Computed values

rev-vdW-DF2 gives Al(CH₃)₂I adsorbed on the Al/Cu-terminated (001) surface of η2-CuAl, indexed with b < c < a a shortest bond from adsorbate Al to surface Cu of 2.38 Å, a shortest bond from adsorbate Al to surface Al of 2.71 Å, a shortest bond from adsorbate C to surface Al of 2.19 Å, a shortest bond from adsorbate I to surface Al of 2.78 Å, a longest Al-C bond length within the adsorbate of 2.18 Å and a Al-I bond length within the adsorbate of 2.78 Å.